DFT results

formula; space group; case; theory; median free path ℓ of the phonons that carry heat [nm]; median phonon group velocity (heat-carrying modes) [km/s]; median relaxation time of heat-carrying phonons [ps]
Cs2SnS3; C2/m; at 300 K; r2SCAN+rVV10; 6.8; 1.6; 4.0
Sr2GdCu2RuO8 (RuGd-1212); P4/mbm, no. 127; at 300 K; r2SCAN; 6.9; 2.9; 2.7
Ba3ZnNb2O9; P-3m1; at 600 K; r2SCAN; 4.3; 2.7; 1.9
AuAlCr4S8; F-43m, no. 216; at 600 K; r2SCAN; 7.5; 2.4; 4.1
Rb2Cd(SeO3)2; R-3m, no. 166; at 300 K; r2SCAN; 7.9; 2.0; 3.8
Li3NbO4 (trilithium niobate); Pmn2_1, no. 31; at 600 K; r2SCAN; 21; 3.1; 6.4
luzonite-type In3GaAs4; P-43m; at 300 K; r2SCAN+rVV10; 280; 2.2; 120
Mg3MnN4; Pmn21; at 600 K; r2SCAN; 31; 4.0; 6.9
Na3Co(CO3)2Cl; Fd-3, no. 203; at 300 K; r2SCAN+U; 21; 2.8; 4.3
Ba2ZrSnO6; Fm-3m, no. 225; at 600 K; r2SCAN; 5.3; 3.3; 2.4
Sr2Bi2O2Te3; C2/m, no. 12; at 300 K; r2SCAN+rVV10; 13; 1.5; 9.3
BiGaO3; Pmc21; at 300 K; r2SCAN; 15; 2.4; 6.1
NiAl3; Pnma; at 300 K; r2SCAN; 28; 3.9; 7.0
SrMgH4; Cmc21; at 300 K; r2SCAN; 35; 3.3; 9.9
BaFe(SeO4)2; P-1, no. 2; at 300 K; r2SCAN+U; 10; 2.3; 4.0
Ba2Co2ClF7; P2_1/m, no. 11; at 300 K; r2SCAN+U; 7.1; 2.2; 3.3